1. Si(OEt)4 adsorbed on hydroxylated monoclinic ZrO2(-111), with 4.5 bridging OH per nm², coverage 0.75 per nm², intact: ωB97M-V//r2SCAN+rVV10 (remark: not checked against measurements; a bond of the surface opens) E_ads (negative for stable adsorption) -2.75 eV
2. AlMe3 adsorbed on α-cristobalite SiO2(101) with 4.9 OCH3 per nm², not dissociated, surface concentration 0.61E14 cm-2: r2SCAN+rVV10 (remark: not checked against measurements; counts from the monomer, though the vapour can be largely dimers; at best metastable, as a reacted form is lower in r2SCAN+rVV10) E_ads (negative for stable adsorption) -1.06 eV
3. 1,3-dimethylimidazol-2-ylidene adsorbed on hydroxylated monoclinic HfO2(-111), with 2.3 terminal OH and 2.3 bridging OH per nm², not dissociated, surface concentration 0.76E14 cm-2: HSE06-D3//r2SCAN+rVV10 (remark: not checked against measurements) E_ads (negative for stable adsorption) -1.86 eV
4. WOCl4 adsorbed on bare anatase TiO2(101), coverage 0.86 per nm², intact: r2SCAN+rVV10 (remark: not checked against measurements; partly dissociated, with a bond stretched by over 18%; at best metastable, as a reacted form is lower in r2SCAN+rVV10) E_ads (negative for stable adsorption) -1.76 eV
5. SiBr2 adsorbed on Si-terminated hexagonal MoSi2(10-11): RPBE//rev-vdW-DF2 (remark: the same calculation in rev-vdW-DF2 missed its lab check; some starts fell apart, so it may be short-lived) adsorption energy (negative values indicate binding) -1.58 eV, formation energy E_f with respect to gaseous HBr, SiH₄ and H₂ -1.71 eV
6. ZnCl₂ on the clean bixbyite In₂O₃(111) surface, not dissociated, surface concentration 0.56E14 cm-2: ωB97M-V//r2SCAN+rVV10 (remark: not checked against measurements) E_ads (negative for stable adsorption) -2.35 eV
7. BCl₃(ads) on Si₀.₅Ge₀.₅(100)-(2×1)-H, with two H per dimer, one on each atom, not dissociated, surface concentration 0.82E14 cm-2: HSE06-D3//r2SCAN+rVV10 (remark: not checked against measurements; one random arrangement of the alloy) E_ads (negative for stable adsorption) -0.39 eV
8. SiCl4 adsorbed on bare wurtzite ZnO(10-10), coverage 0.75 per nm², intact: RPA+rSE@PBEsol//r2SCAN+rVV10 (remark: not checked against measurements; at best metastable, as a reacted form is lower in r2SCAN+rVV10) E_ads (negative for stable adsorption) -0.67 eV
9. HF adsorbed on the Mo (111) facet: r2SCAN+rVV10//rev-vdW-DF2 (remark: the same calculation in rev-vdW-DF2 missed its lab check) adsorption energy (negative values indicate binding) -0.64 eV
10. HCOOH adsorbed on the Ir (211) facet: r2SCAN+rVV10//rev-vdW-DF2 (remark: the same calculation in rev-vdW-DF2 missed its lab check) adsorption energy (negative values indicate binding) -1.35 eV, formation energy E_f with respect to gaseous H₂O, CH₄ and H₂ 0.91 eV
11. CO on Ru(0001) precovered with 0.25 ML O in hcp sites, (2×2) cell, not dissociated, surface concentration 0.99E14 cm-2: r2SCAN+rVV10 (remark: not checked against measurements) E_ads (negative for stable adsorption) -2.19 eV
12. AlMe2Cl adsorbed on TiN(111), with a full layer of O in the places of the next N, not dissociated, surface concentration 1.08E14 cm-2: RPA@PBEsol//r2SCAN+rVV10 (remark: not checked against measurements; partly dissociated, with a bond stretched by over 18%; an idealized termination; counts from the monomer, though the vapour can be largely dimers; a bond of the surface opens) E_ads (negative for stable adsorption) -1.31 eV
13. CH₃NH₂ adsorbed on Al₃Sc(111) exposing both Al and Sc atoms: rev-vdW-DF2 (remark: this method missed its lab check) adsorption energy (negative values indicate binding) -1.16 eV, formation energy E_f with respect to gaseous CH₄, NH₃ and H₂ -0.12 eV
14. SiHBr₃ on the Si-terminated C49-TiSi₂(021) surface (a < c < b): r2SCAN+rVV10//rev-vdW-DF2 (remark: the same calculation in rev-vdW-DF2 missed its lab check) adsorption energy (negative values indicate binding) -0.43 eV, formation energy E_f with respect to gaseous HBr, SiH₄ and H₂ -2.83 eV
15. PhSH adsorbed on amorphous Si3N4 with 4.3 NH2 and 4.3 NH per nm², not dissociated, surface concentration 0.86E14 cm-2: ωB97M-V//r2SCAN+rVV10 (remark: not checked against measurements; one small patch, and a learned potential made the glass; the surface is metastable, as it has a lower form) E_ads (negative for stable adsorption) -0.81 eV
16. TiI₄ on fluorinated alpha-Al₂O₃(0001) with 15.3 bridge-bonded F per nm², not dissociated, surface concentration 0.73E14 cm-2: HSE06-D3//r2SCAN+rVV10 (remark: not checked against measurements) E_ads (negative for stable adsorption) -0.78 eV